Computed values

monoclinic HfO2, interstitial Zr diffusion, charge state +2
functional: HSE06
remark: this method missed its lab check
migration barrier (along [1 0 1]): 2.40 eV

scheelite ScVO4, Sc_V defect
functional: r²SCAN with HSE06 band edges
remark: further charges may be stable
transition level above valence band (0/-2): 1.30 eV
transition level below conduction band (0/-2): 2.68 eV

Ba2Ag2NiO2Se2 (I4/mmm), (103) surface, ending in half a plane of OSe2 over BaAg, from the bulk band edges
functional: r2SCAN
electron affinity: 4.18 eV

wolframite-type MgMoO4 (P2/c), H_i defect, optimal growth conditions for forming the defect
functional: r²SCAN with HSE06 band edges
remark: further charges may be stable
formation energy with Fermi level in mid gap: -0.68 eV

(BixLa1−x)2S3 (x = 0.9375) (Pnma), random-alloy phase
functional: HSE06
gaps to the conduction edge at other points (near k = (0, 0.26, 0)): 2.21 eV

cinnabar-type HgSe (P3221), Hg on Se's site, in the growth that favours it most
functional: r²SCAN+rVV10 with HSE06 band edges
formation energy with Fermi level at valence band top (charge +2): -0.67 eV
formation energy with Fermi level at valence band top (charge +1): 0.23 eV
formation energy with Fermi level at valence band top (charge 0): 1.16 eV

ordered Mg0.2Cd0.8Te (I-4m2), N_Te defect, Wyckoff position 4f (0, 0.5, 0.05)
functional: r²SCAN+rVV10 with HSE06 band edges
transition level above valence band (0/-1): 0.07 eV
transition level below conduction band (0/-1): 1.79 eV

cubic diamond (C), H_i–As_C pair
functional: HSE06
binding energy (positive if they attract) (Fermi level at mid-gap): -0.15 eV
binding energy (positive if they attract) (Fermi level at the conduction band's bottom): 0.91 eV
binding energy (positive if they attract) (between neutral defects): 2.29 eV

AgMoO2(PO4) (P21/c), Sr on Ag's site, site 4e at 0.08 0.21 0.13
functional: r²SCAN with HSE06 band edges
remark: further charges may be stable
transition level above valence band (+1/0): 2.43 eV
transition level below conduction band (+1/0): 0.93 eV

Bi2Se3 (C2/m), (100) surface, ending in Se over Bi and Se, from the bulk band edges
functional: HSE06
ionization potential: 5.73 eV

Ho2Si4CN6 (P21/c), P_C defect
functional: DD-RSH-CAM
remark: further charges may be stable; 4f levels left out
transition level above valence band (+1/0): 4.27 eV
transition level below conduction band (+1/0): 0.74 eV
transition level above valence band (0/-1): 4.49 eV
transition level below conduction band (0/-1): 0.52 eV

ordered AlSb0.5P0.5 (I-42d), V_Al^{×} defect, Al-rich limit
functional: r²SCAN+rVV10
unrelaxed formation energy: 4.15 eV
change of net moment: 0.9 μB